Formula & Functional & Remark & Shortest B-Mo distance (adsorbate B, surface Mo) [Å] & Shortest H-Mo distance (adsorbate H, surface Mo) [Å] & Shortest Cl-Mo distance (adsorbate Cl, surface Mo) [Å] & Internal B-H bond length of the adsorbate [Å] & Internal B-Cl bond length of the adsorbate [Å] \\
\hline
BHCl/Mo(321) adsorption system & rev-vdW-DF2 & some starts fell apart, so it may be short-lived & 2.23 & 1.91 & 2.57 & 1.31 & 2.08 \\